We ran PW91 on Cd_Ga (site 3 of 3) in ordered In0.5Ga0.5P (space group P3m1) (11.1% Cd-doped) (remark: doubtful) and found that its net μ_spin per cell is 0.000 μB and its max. atomic spin moment m_s is 0.000 μB.
We ran PBEsol on Si_Sb in half-Heusler ZrCoSb (1/8 substitution) (remark: doubtful) and found that its net μ_spin per cell is 0.180 μB and its max. atomic spin moment m_s is 0.020 μB.
We ran r2SCAN on Sb substituting for Si in Ni2SiO4 (space group Fd-3m) (1 in 4) and found that its net μ_spin per cell is 15.04 μB and its max. atomic spin moment m_s is 1.639 μB.
When P_Se in ordered CdS0.5Se0.5 (space group P3m1) (1/9 substitution) is calculated with PBE (remark: doubtful), the net μ_spin per cell is 0.500 μB and the max. atomic spin moment m_s is 0.212 μB.